Computed values

Calculations on TiCu3Al (space group Cmcm, orthorhombic) with MACE-MPA-0 (machine-learned potential) yield a bulk modulus K of 137 GPa.
Calculations on MoWN4 (space group P-6m2, hexagonal) with PBE0 yield a calculated minimum direct band gap of 1.964 eV.
With PET-OMat-S (machine-learned potential), we obtain for HfNb2Sn (space group P2_1/m, monoclinic) (remark: without LO-TO splitting) a highest optical phonon frequency at Γ of 226 cm^-1.
With MS-PBEl, we obtain for Y2Pd12BiSb (space group I4/mmm, tetragonal) (remark: doubtful: it includes the strain energy of another functional's geometry) an E_form of -0.6 eV/atom.